Computed values

r2SCAN+rVV10 run on one Co atom on defect-free freestanding single-layer 1H-WS2, adatom binding site, substrate supercell of 81 atoms finished: highest occupied molecular orbital (HOMO) energy with respect to the vacuum on the atom's side of the sheet = -4.80 eV, bottom empty electronic level, measured from the vacuum level on the side where the atom sits = -4.12 eV
r2SCAN+rVV10 with PBEsol's Born charges and ε∞ run on rutile cell of 8 TiO2 formula units in which 1 Y and 1 Ta occupy Ti sites, lowest-energy configuration found, relaxed at zero stress, space group Cm, ideal rutile axes a ≤ b, single domain, clamped, 0 K (remark: this method missed its lab check; a very soft mode makes the permittivity uncertain along one axis; the cell is polar, so this may be a frozen ferroelectric's response; undoped rutile TiO2 comes out much too soft) finished: lowest principal static dielectric constant = 97.9, second-largest principal static dielectric constant = 113, largest principal static dielectric constant = 285